compound & system & functional & remark & result \\
\hline
amorphous indium gallium zinc oxide with an atomic ratio of In:Ga:Zn = 1:3:2 & O atom (bonded to 1 In, 1 Ga and 1 Zn; 2.97 Å from the defect) at an O vacancy holding one H (charge -1; as H on metal; the missing O was bonded to 2 In, 1 Ga and 1 Zn; nearest metals Ga at 2.1 Å, In at 2.2 Å, Zn at 2.2 Å, In at 2.4 Å and Zn at 3.2 Å) & r2SCAN & such values missed their lab check; a learned potential made the glass; it may ionize in a larger cell; metals trap two of the electrons, and in HSE06 such forms are almost never as stable as charge +1 & ¹⁷O quadrupole coupling C_Q (eQV_zz/h) 4.53 MHz; electric field gradient asymmetry parameter 0.51 \\
non-crystalline Ga-Zn oxide of metal composition Ga:Zn = 1:1 & O atom (bonded to 1 Ga and 2 Zn; 3.47 Å from the defect) at interstitial H (charge -1; as a hydroxyl; nearest metals Ga at 2.5 Å, Ga at 2.6 Å, Zn at 2.6 Å, Zn at 2.9 Å and Zn at 3.4 Å) & HSE06 on r²SCAN geometries & such values missed their lab check; a learned potential made the glass; metals trap two of the electrons; includes a lasting rearrangement of the glass & ¹⁷O quadrupole coupling C_Q (eQV_zz/h) 4.17 MHz \\
non-crystalline In-Zn oxide of metal composition In:Zn = 2:1 & O atom (bonded to 3 In; 2.95 Å from the defect) at an O vacancy with one H 3.3 Å away (charge -1; as H on metal; the missing O was bonded to 3 In and 1 Zn; the metals nearest to the vacant site are In at 1.8 Å, In at 1.9 Å, In at 2.0 Å, In at 3.4 Å and In at 3.5 Å) & HSE06 on r²SCAN geometries & such values missed their lab check; a learned potential made the glass; metals trap two of the electrons, and in HSE06 such forms are almost never as stable as charge +1 & ¹⁷O quadrupole coupling C_Q (eQV_zz/h) 5.81 MHz \\
non-crystalline In-Ga oxide of metal composition In:Ga = 1:2 & O atom (bonded to 2 In and 1 Ga; 3.07 Å from the defect) at an O vacancy holding one H (charge +1; as H on metal; the missing O was bonded to 2 In and 1 Ga; nearest metals Ga at 1.9 Å, In at 2.7 Å, Ga at 3.0 Å, Ga at 3.2 Å and In at 3.2 Å) & LAK on r²SCAN geometries & such values missed their lab check; a learned potential made the glass & ¹⁷O quadrupole coupling C_Q (eQV_zz/h) 5.40 MHz \\
amorphous indium gallium zinc oxide with an atomic ratio of In:Ga:Zn = 3:1:2 & O atom (bonded to 1 In, 1 Ga and 2 Zn; 3.14 Å from the defect) at an O vacancy holding one H (charge -1; as H on metal; the missing O was bonded to 1 In and 2 Zn; nearest metals Zn at 1.8 Å, Zn at 2.0 Å, In at 2.1 Å, In at 3.3 Å and Ga at 3.4 Å) & r2SCAN & such values missed their lab check; a learned potential made the glass; it may ionize in a larger cell; metals trap two of the electrons, and in HSE06 such forms are almost never as stable as charge +1 & ¹⁷O quadrupole coupling C_Q (eQV_zz/h) 1.93 MHz; electric field gradient asymmetry parameter 0.27 \\
amorphous indium gallium zinc oxide with an atomic ratio of In:Ga:Zn = 5:1:6 & O atom (bonded to 3 In and 1 Zn; 3.90 Å from the defect) at an O vacancy holding one H (charge +1; as H on metal; the missing O was bonded to 4 Zn; nearest metals Zn at 1.9 Å, Zn at 1.9 Å, Zn at 1.9 Å, Zn at 2.2 Å and Ga at 3.4 Å) & r2SCAN & such values missed their lab check; a learned potential made the glass & ¹⁷O quadrupole coupling C_Q (eQV_zz/h) 1.90 MHz; electric field gradient asymmetry parameter 0.76 \\
amorphous indium gallium zinc oxide with an atomic ratio of In:Ga:Zn = 1:2:1 & O atom (bonded to 1 Ga and 3 Zn at 1.88 to 2.11 Å), defect-free, quenched sample 6 & LAK on r²SCAN geometries & such values missed their lab check; a learned potential made the glass & ¹⁷O quadrupole coupling C_Q (eQV_zz/h) 4.71 MHz \\
amorphous In-Ga oxide (In:Ga = 1:1) & O atom (bonded to 4 In and 1 Ga; 3.23 Å from the defect) at an O vacancy holding one H (charge -1; as H on metal; the missing O was bonded to 1 In and 2 Ga; nearest metals Ga at 1.6 Å, Ga at 1.6 Å, In at 2.3 Å, In at 3.4 Å and Ga at 3.6 Å) & LAK on r²SCAN geometries & such values missed their lab check; a learned potential made the glass; metals trap two of the electrons, and in HSE06 such forms are almost never as stable as charge +1; the sign means little, as η is near 1 & ¹⁷O quadrupole coupling C_Q (eQV_zz/h) 1.85 MHz \\
non-crystalline Ga-Zn oxide of metal composition Ga:Zn = 2:1 & O atom (bonded to 2 Ga and 1 Zn; 3.20 Å from the defect) at interstitial H (charge +1; as a hydroxyl; nearest metals Zn at 2.3 Å, Ga at 2.4 Å, Ga at 2.9 Å, Zn at 3.0 Å and Ga at 3.1 Å) & LAK on r²SCAN geometries & such values missed their lab check; a learned potential made the glass; includes a lasting rearrangement of the glass & ¹⁷O quadrupole coupling C_Q (eQV_zz/h) 4.90 MHz \\
non-crystalline In-Ga oxide of metal composition In:Ga = 1:5 & O atom (bonded to 3 Ga; 3.53 Å from the defect) at an O vacancy with two H 4.2 and 7.2 Å away (charge +2; as one H on metal and a hydroxyl; the missing O was bonded to 3 Ga; the metals nearest to the vacant site are Ga at 1.9 Å, Ga at 2.2 Å, Ga at 2.3 Å, Ga at 3.0 Å and Ga at 3.0 Å) & r2SCAN & such values missed their lab check; a learned potential made the glass & ¹⁷O quadrupole coupling C_Q (eQV_zz/h) 5.52 MHz; electric field gradient asymmetry parameter 0.03 \\
non-crystalline Ga-Zn oxide of metal composition Ga:Zn = 1:2 & O atom (bonded to 2 Ga and 2 Zn; 3.53 Å from the defect) at an O vacancy holding one H (charge -1; as H on metal; the missing O was bonded to 1 Ga and 3 Zn; nearest metals Zn at 1.3 Å, Ga at 1.7 Å, Zn at 2.0 Å, Zn at 2.1 Å and Zn at 3.2 Å) & LAK on r²SCAN geometries & such values missed their lab check; a learned potential made the glass; it may ionize in a larger cell; metals trap two of the electrons, and in HSE06 such forms are almost never as stable as charge +1 & ¹⁷O quadrupole coupling C_Q (eQV_zz/h) 4.04 MHz \\
non-crystalline In-Ga oxide of metal composition In:Ga = 2:1 & O atom (neighbours Ga at 1.88 Å (which has 4 O), In at 2.06 Å (4 O), In at 2.08 Å (5 O); 2.71 Å from the defect) at an O vacancy holding one H (charge +1; as H on metal; the missing O was bonded to 4 In; nearest metals In at 2.2 Å, In at 2.2 Å, In at 2.5 Å, In at 2.6 Å and Ga at 3.6 Å) & LAK on r²SCAN geometries & such values missed their lab check; a learned potential made the glass & ¹⁷O quadrupole coupling C_Q (eQV_zz/h) 5.55 MHz; electric field gradient asymmetry parameter 0.45 \\
amorphous indium gallium zinc oxide with an atomic ratio of In:Ga:Zn = 3:2:1 & O atom (bonded to 3 In at 2.01 to 2.16 Å), defect-free, quenched sample 8 & LAK on r²SCAN geometries & such values missed their lab check; a learned potential made the glass & ¹⁷O quadrupole coupling C_Q (eQV_zz/h) 4.01 MHz \\
amorphous Ga$_2$O$_3$ (a-Ga$_2$O$_3$) & O atom (bonded to 3 Ga; 2.63 Å from the defect) at interstitial H (charge -1; as H on metal; nearest metals Ga at 1.6 Å, Ga at 2.3 Å, Ga at 3.0 Å, Ga at 3.1 Å and Ga at 3.2 Å) & r2SCAN & such values missed their lab check; a learned potential made the glass; usually not the lowest form at this charge & ¹⁷O quadrupole coupling C_Q (eQV_zz/h) -3.41 MHz; electric field gradient asymmetry parameter 0.87 \\
amorphous indium gallium zinc oxide with an atomic ratio of In:Ga:Zn = 10:1:1 & O atom (bonded to 3 In at 2.03 to 2.16 Å), defect-free, quenched sample 6 & LAK on r²SCAN geometries & such values missed their lab check; a learned potential made the glass & ¹⁷O quadrupole coupling C_Q (eQV_zz/h) 3.94 MHz \\
amorphous indium gallium zinc oxide with an atomic ratio of In:Ga:Zn = 2:1:1 & O atom (bonded to 3 In and 1 Zn; 2.43 Å from the defect) at an O vacancy holding one H (charge -1; as H on metal; the missing O was bonded to 1 In, 1 Ga and 1 Zn; nearest metals Ga at 1.5 Å, In at 1.8 Å, Zn at 2.1 Å, In at 3.6 Å and In at 3.6 Å) & HSE06 on r²SCAN geometries & such values missed their lab check; a learned potential made the glass; it may ionize in a larger cell; metals trap two of the electrons, and in HSE06 such forms are almost never as stable as charge +1; the sign means little, as η is near 1 & ¹⁷O quadrupole coupling C_Q (eQV_zz/h) -3.57 MHz \\
non-crystalline In-Zn oxide of metal composition In:Zn = 1:1 & O atom (bonded to 3 In and 1 Zn at 1.93 to 2.29 Å), defect-free, quenched sample 7 & r²SCAN with semicore states & such values missed their lab check; a learned potential made the glass & ¹⁷O quadrupole coupling C_Q (eQV_zz/h) 2.22 MHz \\
non-crystalline In-Zn oxide of metal composition In:Zn = 1:3 & O atom (bonded to 1 In and 3 Zn at 1.97 to 2.07 Å), defect-free, quenched sample 7 & r²SCAN with semicore states & such values missed their lab check; a learned potential made the glass & ¹⁷O quadrupole coupling C_Q (eQV_zz/h) -3.34 MHz \\
non-crystalline In-Zn oxide of metal composition In:Zn = 1:2 & O atom (bonded to 2 In and 1 Zn at 2.00 to 2.12 Å), defect-free, quenched sample 7 & r²SCAN with semicore states & such values missed their lab check; a learned potential made the glass; the sign means little, as η is near 1 & ¹⁷O quadrupole coupling C_Q (eQV_zz/h) 3.24 MHz \\
amorphous indium gallium zinc oxide with an atomic ratio of In:Ga:Zn = 1:1:4 & O atom (of a hydroxyl; neighbours Ga at 1.92 Å (which has 4 O), Zn at 2.11 Å (5 O), Zn at 2.19 Å (4 O); H at 0.987 Å; 0.99 Å from the defect) at interstitial H (charge -1; as a hydroxyl; nearest metals Ga at 2.5 Å, Zn at 2.6 Å, Zn at 2.6 Å, Zn at 2.9 Å and Ga at 2.9 Å) & LAK on r²SCAN geometries & such values missed their lab check; a learned potential made the glass; it may ionize in a larger cell; metals trap two of the electrons, and in HSE06 such forms are almost never as stable as charge +1 & ¹⁷O quadrupole coupling C_Q (eQV_zz/h) -5.28 MHz; electric field gradient asymmetry parameter 0.66 \\
amorphous indium gallium zinc oxide with an atomic ratio of In:Ga:Zn = 3:1:1 & O atom (bonded to 2 In and 1 Zn; 3.18 Å from the defect) at interstitial H (charge +1; as a hydroxyl; nearest metals In at 2.6 Å, In at 2.6 Å, In at 2.6 Å, Ga at 2.7 Å and In at 2.8 Å) & r2SCAN & such values missed their lab check; a learned potential made the glass; includes a lasting rearrangement of the glass & ¹⁷O quadrupole coupling C_Q (eQV_zz/h) 5.26 MHz; electric field gradient asymmetry parameter 0.52 \\
amorphous In-Zn oxide (In:Zn = 1:5) & O atom (bonded to 4 Zn at 1.91 to 2.22 Å), defect-free, quenched sample 3 & LAK on r²SCAN geometries & such values missed their lab check; a learned potential made the glass & ¹⁷O quadrupole coupling C_Q (eQV_zz/h) 2.08 MHz \\
non-crystalline Ga-Zn oxide of metal composition Ga:Zn = 5:1 & O atom (bonded to 3 Ga and 1 Zn; to 3 Ga without the defect; 2.80 Å from the defect) at an O vacancy holding one H (charge -1; as H on metal; the missing O was bonded to 3 Ga; nearest metals Ga at 1.6 Å, Ga at 1.7 Å, Ga at 2.1 Å, Ga at 3.2 Å and Ga at 3.6 Å) & LAK on r²SCAN geometries & such values missed their lab check; a learned potential made the glass; metals trap two of the electrons & ¹⁷O quadrupole coupling C_Q (eQV_zz/h) -3.21 MHz \\
amorphous In-Ga-Zn oxide (In:Ga:Zn = 2:3:1) & O atom (bonded to 2 In and 1 Zn at 1.96 to 2.15 Å), defect-free, quenched sample 3 & r²SCAN with semicore states & such values missed their lab check; a learned potential made the glass; the sign means little, as η is near 1 & ¹⁷O quadrupole coupling C_Q (eQV_zz/h) 2.85 MHz \\
non-crystalline In-Ga oxide of metal composition In:Ga = 3:1 & O atom (bonded to 4 In at 2.11 to 2.23 Å), defect-free, quenched sample 6 & r²SCAN with semicore states & such values missed their lab check; a learned potential made the glass & ¹⁷O quadrupole coupling C_Q (eQV_zz/h) 2.44 MHz \\
non-crystalline Ga-Zn oxide of metal composition Ga:Zn = 1:5 & O atom (bonded to 4 Zn at 1.90 to 2.06 Å), defect-free, quenched sample 3 & LAK on r²SCAN geometries & such values missed their lab check; a learned potential made the glass & ¹⁷O quadrupole coupling C_Q (eQV_zz/h) 2.17 MHz \\
amorphous indium gallium zinc oxide with an atomic ratio of In:Ga:Zn = 4:1:1 & O atom (bonded to 1 In and 2 Ga; to 2 In and 2 Ga without the defect; 3.17 Å from the defect) at interstitial H (charge -1; as H on metal; nearest metals In at 1.8 Å, Zn at 2.0 Å, In at 2.6 Å, Ga at 3.0 Å and Ga at 3.2 Å) & LAK on r²SCAN geometries & such values missed their lab check; a learned potential made the glass; usually not the lowest form at this charge & ¹⁷O quadrupole coupling C_Q (eQV_zz/h) 4.36 MHz \\
non-crystalline In-Zn oxide of metal composition In:Zn = 5:1 & O atom (bonded to 4 In; 3.97 Å from the defect) at an O vacancy (charge +2; the missing O was bonded to 4 In; nearest metals In at 2.2 Å, In at 2.2 Å, In at 2.4 Å, In at 2.4 Å and In at 3.0 Å) & HSE06 on r²SCAN geometries & such values missed their lab check; a learned potential made the glass; the sign means little, as η is near 1 & ¹⁷O quadrupole coupling C_Q (eQV_zz/h) -2.03 MHz \\
amorphous indium gallium zinc oxide with an atomic ratio of In:Ga:Zn = 2:1:2 & O atom (bonded to 2 In, 1 Ga and 1 Zn; 3.35 Å from the defect) at an O vacancy with one H 3.5 Å away (charge -1; as H on metal; the missing O was bonded to 2 In and 1 Zn; the metals nearest to the vacant site are In at 1.6 Å, Zn at 1.7 Å, Zn at 1.8 Å, In at 3.6 Å and Zn at 4.0 Å) & LAK on r²SCAN geometries & such values missed their lab check; a learned potential made the glass; metals trap two of the electrons, and in HSE06 such forms are almost never as stable as charge +1 & ¹⁷O quadrupole coupling C_Q (eQV_zz/h) 2.19 MHz \\
amorphous In$_2$O$_3$ (a-In$_2$O$_3$) & O atom (bonded to 3 In; 3.60 Å from the defect) at interstitial H (charge +1; as a hydroxyl; nearest metals In at 2.4 Å, In at 2.7 Å, In at 2.8 Å, In at 2.9 Å and In at 3.7 Å) & HSE06 on r²SCAN geometries & such values missed their lab check; a learned potential made the glass & ¹⁷O quadrupole coupling C_Q (eQV_zz/h) 6.66 MHz \\
amorphous indium gallium zinc oxide with an atomic ratio of In:Ga:Zn = 1:1:2 & O atom (bonded to 1 In, 1 Ga and 1 Zn; 2.82 Å from the defect) at an O vacancy (charge 0; the missing O was bonded to 2 Ga and 1 Zn; nearest metals Zn at 1.5 Å, Ga at 1.8 Å, Ga at 2.1 Å, Zn at 3.1 Å and Zn at 3.3 Å) & HSE06 on r²SCAN geometries & such values missed their lab check; a learned potential made the glass; includes a lasting rearrangement of the glass & ¹⁷O quadrupole coupling C_Q (eQV_zz/h) 5.92 MHz \\
amorphous indium gallium zinc oxide with an atomic ratio of In:Ga:Zn = 1:3:6 & O atom (bonded to 1 In and 2 Zn; 3.95 Å from the defect) at two interstitial H from a split H2 (charge 0; as one H on metal and a hydroxyl; the metals nearest to either H are Zn at 1.7 Å, Zn at 1.8 Å, Ga at 2.3 Å, Zn at 2.5 Å and In at 2.7 Å) & HSE06 on r²SCAN geometries & such values missed their lab check; a learned potential made the glass & ¹⁷O quadrupole coupling C_Q (eQV_zz/h) 2.01 MHz \\